| Formula | Space group | Case | Functional | Remark | Result | lab value |
|---|---|---|---|---|---|---|
| ordered Mg₀.₅Zn₀.₅O | Pmc2₁ | Rh atom occupying a Mg lattice site (RhMg), an ordered alloy | HSE06 | less sure for a partly filled d or f shell; the host's gap may be too narrow | charge-state transition level (+2/+3) referenced to the VBM 0.48 eV; charge-state transition level (+2/+3) under the CBM 3.39 eV; charge-state transition level (+1/+2) referenced to the VBM 0.89 eV; charge-state transition level (+1/+2) under the CBM 2.97 eV; charge-state transition level (0/+1) referenced to the VBM 1.79 eV; charge-state transition level (0/+1) under the CBM 2.08 eV | - |
| rhombohedral barium titanate | - | Mo atom occupying a Ba lattice site (MoBa) | DD-RSH-CAM | less sure for a partly filled d or f shell; a charge may not be stable | charge-state transition level (+2/+3) referenced to the VBM 2.95 eV; charge-state transition level (+2/+3) under the CBM 2.24 eV | - |
| intralayer interstitial H in free-standing monolayer HfSe₂ (1T phase) | - | - | r2SCAN+rVV10 with spin–orbit coupling | a shallow level, mostly set by the cell's size; depends on the cell's size; the same atoms are lower as another defect; such values missed their lab check | charge-state transition level (-1/0) referenced to the VBM 0.16 eV; charge-state transition level (-1/0) under the CBM 0.62 eV; ε(0/-1) − E_vac -5.55 eV | - |
| rutile SnO2 | P42/mnm | Zn on Sn's site, net spin 3 μB at charge +1 and 2 μB at charge 0 | HSE06 | the same atoms are lower as another defect | charge-state transition level (0/+1) referenced to the VBM 0.50 eV; charge-state transition level (0/+1) under the CBM 2.36 eV | - |
| wurtzite CdSe | P63mc | interstitial Pd | DD-RSH-CAM | a lower state may be missing; spin-orbit coupling matters here, and is left out; less sure for a partly filled d or f shell; this method missed its lab check | charge-state transition level (0/+1) referenced to the VBM 0.90 eV; charge-state transition level (0/+1) under the CBM 1.20 eV | - |
| 4H-silicon carbide | P6₃mc | Mg–C defect pair (Mg_{Si}–Cᵢ), on the quasi-cubic site of Si, net spin 1 μB at charge -1 and 0 μB at charge -2 | r²SCAN | this method missed its lab check | charge-state transition level (-2/-1) referenced to the VBM 2.14 eV; charge-state transition level (-2/-1) under the CBM 0.47 eV | - |
| α-alumina | - | Pb atom occupying an Al lattice site (PbAl), in its lowest form at each charge | DD-r2SCAN | not checked against measurements | charge-state transition level (-1/0) referenced to the VBM 5.54 eV; pressure derivative of the (0/-1) level position above the valence-band maximum 25 meV/GPa; rate of change with pressure of EC − ET for the (0/-1) level 25 meV/GPa | - |
| cubic Y2O3 | Ia-3 | Sc on Y's site, in its lowest form at each charge | r²SCAN | not checked against measurements | charge-state transition level (-1/0) referenced to the VBM 4.63 eV; pressure derivative of the (0/-1) level position above the valence-band maximum 21 meV/GPa; rate of change with pressure of EC − ET for the (0/-1) level 6 meV/GPa | - |
| zinc-blende AlAs | F-43m | Cu on Al's site, in its lowest form at each charge | DD-r2SCAN | the spin is unsure; not checked against measurements | charge-state transition level (-1/0) referenced to the VBM 0.61 eV; pressure derivative of the (0/-1) level position above the valence-band maximum 3 meV/GPa; rate of change with pressure of EC − ET for the (0/-1) level -22 meV/GPa | - |
| argutite (germanium dioxide) | - | Au atom occupying a Ge lattice site (AuGe), in its lowest form at each charge | r²SCAN | not checked against measurements | charge-state transition level (-1/0) referenced to the VBM 1.91 eV; pressure derivative of the (0/-1) level position above the valence-band maximum 13 meV/GPa; rate of change with pressure of EC − ET for the (0/-1) level 38 meV/GPa | - |
| zinc-blende GaP | F-43m | Os on Ga's site, net spin 1 μB at charge 0 and 2 μB at charge -1 | HISS | the spin is unsure; this method missed its lab check | charge-state transition level (-1/0) referenced to the VBM 1.68 eV; charge-state transition level (-1/0) under the CBM 0.87 eV | - |
| wurtzite zinc oxide | P6₃mc | Ag–vacancy defect pair (AgZn–VZn), in its lowest form at each charge | HSEsol | not checked against measurements | charge-state transition level (-2/-1) referenced to the VBM 1.27 eV; pressure derivative of the (-1/-2) level position above the valence-band maximum 25 meV/GPa; rate of change with pressure of EC − ET for the (-1/-2) level -10 meV/GPa | - |
| α-gallium nitride | - | Be–Mg defect pair (BeGa–MgGa), net spin 0 μB at charge 0 and 1 μB at charge -1 | HISS | one charge is never the lowest (negative U); the spin is unsure; this method missed its lab check | charge-state transition level (-1/0) referenced to the VBM 0.58 eV; charge-state transition level (-1/0) under the CBM 3.47 eV | - |
| ordered Hf₀.₅Zr₀.₅O₂ | P1̄ | Ag in an interstitial position (Agᵢ), an ordered alloy | r2SCAN with HSE06 band edges | a lower state may be missing; less sure for a partly filled d or f shell; the carriers may be the host's own; an unsure finite-size correction; the host's gap may be too narrow | charge-state transition level (+2/+3) referenced to the VBM 1.29 eV; charge-state transition level (+2/+3) under the CBM 4.09 eV | - |
| ZrSiO4 | I41/amd | Cr on Si's site | r2SCAN with HSE06 band edges | less sure for a partly filled d or f shell; the host's gap may be too narrow; this method missed its lab check | charge-state transition level (-2/-1) referenced to the VBM 5.55 eV; charge-state transition level (-2/-1) under the CBM 0.90 eV | - |
| diamond cubic silicon | - | substitutional Cd impurity (CdSi), net spin 1 μB at charge -1 and 0 μB at charge -2 | r²SCAN | this method missed its lab check | charge-state transition level (-2/-1) referenced to the VBM 0.63 eV; charge-state transition level (-2/-1) under the CBM 0.15 eV | Si (Fd-3m): defect level above the valence band 0.55 eV (for Cd, double acceptor, singly charged level), defect level below the conduction band 0.45 eV (for Cd, double acceptor, doubly charged level) |
| (CO)_S defect in isolated 1L 1T-SnS₂ | - | - | r2SCAN+rVV10 with spin–orbit coupling | the same atoms are lower as another defect; such values missed their lab check | charge-state transition level (+1/+2) referenced to the VBM -0.31 eV; charge-state transition level (+1/+2) under the CBM 2.26 eV; ε(+2/+1) − E_vac -7.42 eV | - |
| baddeleyite (zirconia) | - | Ga–vacancy defect pair (GaZr–VO), in its lowest form at each charge | DD-r2SCAN | not checked against measurements | charge-state transition level (+1/+2) referenced to the VBM 0.90 eV; pressure derivative of the (+2/+1) level position above the valence-band maximum -3 meV/GPa; rate of change with pressure of EC − ET for the (+2/+1) level 5 meV/GPa | - |
| interstitial Ta solute atom in hydrogen-containing amorphous silicon nitride (SiN:H, 20% H) | - | mean over cells' lowest sites | r2SCAN+rVV10 on r2SCAN geometries | not checked against measurements; the glass is a bond-switching model | charge-state transition level (+1/+2) referenced to the VBM 0.55 eV; charge-state transition level (0/+1) referenced to the VBM 2.15 eV | - |
| α-quartz SiO2 | P3221 | Al on Si's site next to interstitial F, net spin 1 μB at charge -1 and 0 μB at charge -2 | DD-r2SCAN | it has rearranged away from the named sites; the pair isn't bound at some charges | charge-state transition level (-2/-1) referenced to the VBM 5.29 eV; charge-state transition level (-2/-1) under the CBM 5.29 eV | - |
| InGaZnO₄ (IGZO) | P2/m | W–Zn defect pair (WIn–ZnGa), with its cations ordered, on the In site with 6 O neighbours at a mean 2.19 Å, net spin 0 μB at charge +2 and 1 μB at charge +1 | HSE06 | - | charge-state transition level (+1/+2) referenced to the VBM 2.38 eV; charge-state transition level (+1/+2) under the CBM 0.64 eV | - |
| monoclinic HfO2 | P21/c | Si on Hf's site next to a vacancy of O, on the O site with 3 Hf neighbours at a mean 2.08 Å, net spin 0 μB at charge 0 and 1 μB at charge -1 | HSE06 | - | charge-state transition level (-1/0) referenced to the VBM 4.57 eV; charge-state transition level (-1/0) under the CBM 1.15 eV | - |
| isolated zirconium adatom on an unsupported 2H-MoSe₂ monolayer | - | - | r2SCAN+rVV10 with spin–orbit coupling | such values missed their lab check | charge-state transition level (+1/+2) referenced to the VBM -0.05 eV; charge-state transition level (+1/+2) under the CBM 1.51 eV; ε(+2/+1) − E_vac -5.53 eV | - |
| cubic zinc sulfide | - | Ag–H defect pair (Ag_{Zn}–Hᵢ), in its lowest form at each charge | r²SCAN | one charge would lose its carrier to a band; not checked against measurements | charge-state transition level (0/+1) referenced to the VBM -0.09 eV; pressure derivative of the (+1/0) level position above the valence-band maximum -9 meV/GPa; rate of change with pressure of EC − ET for the (+1/0) level 68 meV/GPa | - |